First-principles data

DFT-r2SCAN predicts that HfNbTi₆ (#38) has a DOS(EF) (with SOC) of 1.01 per eV per atom and an atomization energy per atom with SOC of 4.96 eV per atom.

r²SCAN+rVV10 predicts that AsGeTe₃ (#11) has a C11 of 42.6 GPa, a C12 of 22.2 GPa, a C13 of 19.1 GPa, a C22 of 81.4 GPa, a C23 of 20.8 GPa and a C33 of 65.6 GPa.

r²SCAN+rVV10 predicts that C₁₄H₁₃BrF₄N₂O (#2) has a ⟨q_Bader⟩(C) of 0.38 e, a ⟨q_Bader⟩(H) of 0.10 e, a ⟨q_Bader⟩(O) of -1.22 e, a ⟨q_Bader⟩(N) of -1.31 e, a ⟨q_Bader⟩(Br) of 0.05 e and a ⟨q_Bader⟩(F) of -0.68 e.

DFT-r2SCAN gives AlO₆Sc₃ (#148) an average Bader volume of Sc of 8.5 Å³, an average Bader volume of Al of 3.2 Å³ and an average Bader volume of O of 13.5 Å³.

DFT-r2SCAN gives CFe₂Ta₄ (#227) a theoretical band gap including spin-orbit coupling of 0.00 eV.

DFT-r2SCAN gives AsCaS₃ (#14) an electron effective mass m* of 2.00 m₀.

DFT-r2SCAN predicts that the 193Ir Mössbauer spectrum of SrGaIrO5 (C2/c) has a chemical isomer shift of Ir relative to iridium metal of -0.18 mm/s.

r²SCAN+U+rVV10 predicts that Cl₆K₃Mo (#14) has a shortest Mo–Cl bond length of 2.45 Å and a shortest K–Cl bond length of 2.97 Å.

r²SCAN+rVV10 predicts that In₃NdSe₆Y₂ (#12) has an average volume per atom of 29 Å^3/atom.

DFT-r2SCAN predicts that NbNi15Sn4 (P4/mmm) has an imaginary part of the interband dielectric function at 3 eV of 13 and an imaginary part of the interband dielectric function at 5 eV of 8.2.

DFT-r2SCAN gives CoIn₂Pt₂Sc₅ (#127) an average Bader volume of Sc of 12.0 Å³, an average Bader volume of Co of 27.8 Å³, an average Bader volume of Pt of 27.5 Å³ and an average Bader volume of In of 29.3 Å³.

DFT-r2SCAN predicts that BaCl₆HgK₂ (#146) has a bandgap (r2SCAN, SOC not included) of 3.53 eV.